{"compound": "Sc₂Se₃", "space_group": "C2/c, #15", "method": "DFT (PBEsol)", "lowest Γ-point phonon frequency excluding acoustic modes (imaginary reported as negative) [cm^-1]": 60.93, "lattice thermal conductivity at 300 K, averaged over x, y and z [W/m-K]": 4.168, "directionally averaged lattice thermal conductivity at 300 K without isotope scattering [W/m-K]": 4.264}
{"compound": "ordered K₀.₂Na₀.₈I", "space_group": "R-3m, #166", "method": "DFT (PBEsol)", "lowest Γ-point phonon frequency excluding acoustic modes (imaginary reported as negative) [cm^-1]": 29.11, "average high-frequency dielectric constant": 3.368, "long-wavelength index of refraction (isotropic average)": 1.835, "optical anisotropy Δn (ne − no)": 0.001}
{"compound": "PbBaF₆", "space_group": "R-3, #148", "system": "sheared by +2.25% between the [1-100] and [0001] axes", "method": "DFT (r2SCAN)", "lowest Γ-point phonon frequency excluding acoustic modes (imaginary reported as negative) [cm^-1]": 89.39, "average high-frequency dielectric constant": 2.585, "long-wavelength index of refraction (isotropic average)": 1.608}
{"compound": "MoSiGe", "space_group": "P3212", "system": "at 9 GPa", "method": "hybrid DFT (HSE06)", "lowest Γ-point phonon frequency excluding acoustic modes (imaginary reported as negative) [cm^-1]": 163.6}
{"compound": "Al₄NP₂As", "space_group": "Amm2, #38", "method": "DFT (PBEsol)", "lowest Γ-point phonon frequency excluding acoustic modes (imaginary reported as negative) [cm^-1]": 70.40}
{"compound": "HfSe2I2", "space_group": "C2/m", "method": "r²SCAN+D3(BJ)", "lowest Γ-point phonon frequency excluding acoustic modes (imaginary reported as negative) [cm^-1]": 46.80}
{"compound": "HfZn₂O₄", "space_group": "C2/m, #12", "system": "(010) in-plane biaxial strain of +1%, no out-of-plane cell relaxation", "method": "hybrid DFT (HSE06)", "lowest Γ-point phonon frequency excluding acoustic modes (imaginary reported as negative) [cm^-1]": 88.27}
{"compound": "Ni₂CoFe", "space_group": "P4/mmm, #123", "method": "MEAM (force field)", "lowest Γ-point phonon frequency excluding acoustic modes (imaginary reported as negative) [cm^-1]": 205.0}
{"compound": "Cu₄PdSb", "space_group": "F-43m, #216", "system": "sheared by +1.12% between the [001] and [110] axes", "method": "PET-OMAD-S (machine-learned potential)", "lowest Γ-point phonon frequency excluding acoustic modes (imaginary reported as negative) [cm^-1]": 12.12}
{"compound": "CoSi2", "space_group": "I4/mcm", "system": "at 3 GPa", "method": "GFN1-xTB (tight binding)", "lowest Γ-point phonon frequency excluding acoustic modes (imaginary reported as negative) [cm^-1]": 84.76}
{"compound": "Ti₃HfSi₂C₆", "space_group": "P3m1, #156", "method": "DFT (r2SCAN)", "lowest Γ-point phonon frequency excluding acoustic modes (imaginary reported as negative) [cm^-1]": 38.62, "lattice thermal conductivity at 300 K, averaged over x, y and z [W/m-K]": 45.33, "phonon thermal conductivity perpendicular to the c-axis at 300 K [W/m-K]": 65.28, "directionally averaged lattice thermal conductivity at 300 K without isotope scattering [W/m-K]": 48.65}
{"compound": "VNbZr₂N₄", "space_group": "Pmm2, #25", "method": "PET-OMat-S (machine-learned potential)", "lowest Γ-point phonon frequency excluding acoustic modes (imaginary reported as negative) [cm^-1]": 133.0}
{"compound": "Ir6Al2B", "space_group": "Fm-3m", "method": "PET-MAD-S 1.6 (machine-learned potential)", "lowest Γ-point phonon frequency excluding acoustic modes (imaginary reported as negative) [cm^-1]": 34.39}
{"compound": "PtTa", "space_group": "Pmma, #51", "method": "DFT (PBEsol)", "lowest Γ-point phonon frequency excluding acoustic modes (imaginary reported as negative) [cm^-1]": 68.15}
{"compound": "MoMn2Al", "space_group": "Fm-3m", "method": "DFT (r2SCAN)", "remark": "doubtful", "lowest Γ-point phonon frequency excluding acoustic modes (imaginary reported as negative) [cm^-1]": 176.2}
{"compound": "Ag₂Rb₂SeTe", "space_group": "P-6m2, #187", "system": "(10-10) in-plane biaxial strain of -1%", "method": "DFT-LDA", "lowest Γ-point phonon frequency excluding acoustic modes (imaginary reported as negative) [cm^-1]": 42.44}
{"compound": "GeSb₂S₄", "space_group": "R-3m, #166", "method": "r²SCAN+rVV10", "lowest Γ-point phonon frequency excluding acoustic modes (imaginary reported as negative) [cm^-1]": -42.94}
{"compound": "ZnN₆", "space_group": "C2, #5", "system": "(001) in-plane biaxial strain of -1.6%", "method": "DFT (PBEsol)", "lowest Γ-point phonon frequency excluding acoustic modes (imaginary reported as negative) [cm^-1]": 46.99, "average high-frequency dielectric constant": 3.131, "long-wavelength index of refraction (isotropic average)": 1.769}
{"compound": "Lu₂CN₂O₂", "space_group": "P6₃/mmc, #194", "method": "DFT (r2SCAN)", "lowest Γ-point phonon frequency excluding acoustic modes (imaginary reported as negative) [cm^-1]": -39.74}
{"compound": "MgYZn2Pb", "space_group": "I-4m2", "method": "hybrid DFT (HSE06)", "lowest Γ-point phonon frequency excluding acoustic modes (imaginary reported as negative) [cm^-1]": 67.33}
{"compound": "Al₂GaAs₃", "space_group": "I-4m2, #119", "system": "(110) in-plane biaxial strain of -2.4%", "method": "DFT (PBEsol)", "lowest Γ-point phonon frequency excluding acoustic modes (imaginary reported as negative) [cm^-1]": 74.35, "lattice thermal conductivity at 300 K, averaged over x, y and z [W/m-K]": 36.54, "phonon thermal conductivity perpendicular to the c-axis at 300 K [W/m-K]": 40.08, "directionally averaged lattice thermal conductivity at 300 K without isotope scattering [W/m-K]": 36.88}
{"compound": "Ba2OTe", "space_group": "P4/nmm", "method": "DFT (PBEsol)", "lowest Γ-point phonon frequency excluding acoustic modes (imaginary reported as negative) [cm^-1]": 34.90}
{"compound": "Rb2CaThO4", "space_group": "P2/m", "method": "DFT (PBEsol)", "lowest Γ-point phonon frequency excluding acoustic modes (imaginary reported as negative) [cm^-1]": 52.25, "average high-frequency dielectric constant": 3.617, "long-wavelength index of refraction (isotropic average)": 1.902}
{"compound": "Ta₂Si", "space_group": "P-3m1, #164", "system": "(10-10) in-plane biaxial strain of -3%", "method": "DFT (PBEsol)", "lowest Γ-point phonon frequency excluding acoustic modes (imaginary reported as negative) [cm^-1]": 123.2}